Calculated properties

compound; space group; case; functional; remark; result
Co5 Mn1 P1; P4/mmm, No. 123; -; LDA; -; "density of states within about 0.2 eV of the Fermi level 1.141 states/eV per atom; spin polarisation near the Fermi level 18.92 %; largest spin moment on one atom 0.966 μB"
B1 N3 Zr4; Pm-3m, No. 221; -; PET-OMAD-S (machine-learned potential); without LO-TO splitting; top optical phonon 596 cm⁻¹
Al2 Cu1 Ru1; Cmmm, No. 65; -; r2SCAN; -; energy of formation -0.57 eV per atom
Cl4 Cs2 F2 Se1; I4/mmm, No. 139; -; PBEsol; without LO-TO splitting; top optical phonon 449 cm⁻¹
Al2 Ni1 Ru2 Ti1; Cmmm, No. 65; -; WC; -; density of states within about 0.2 eV of the Fermi level 0.228 states/eV per atom
C2 Cd1 Ni1 O6; R-3, No. 148; +2% biaxial strain parallel to (0001), zero out-of-plane strain; TASK; -; net moment 0.20 μB per atom
Al3 As4 In2 P1; I-4m2, No. 119; under +2.4% shear between [001] and [100]; r2SCAN; -; "mean distance to the nearest neighbour 2.474 Å; shortest distance from In to its first shell of neighbours 2.601 Å; longest distance from In to its first shell of neighbours 2.624 Å"
Cd1 P4 Si2 Zn1; I-4, No. 82; -; HSE06; -; hole mass (harmonic mean over directions) 0.360 m_e